Computed values

Mg2GeZnO4 [P2/m]; GGA-PBE; average distance between Mg and its 6 nearest neighbours 2.151 Å; average distance between Ge and its 6 nearest neighbours 2.311 Å